r2SCAN meta-GGA predicts that BaMg2Ga6 (Immm, No. 71) has a nearest neighbours (Ga–Ga) of 2.50 Å, a nearest neighbours (Mg–Ga) of 2.70 Å and a nearest neighbours (Ba–Ga) of 3.37 Å.